Na2MgGeTe4 (I-4); r2SCAN+rVV10; ΔEf: -0.68 eV per atom
ScMgAl2 (P42/mmc); r2SCAN+rVV10; ΔEf: -0.35 eV per atom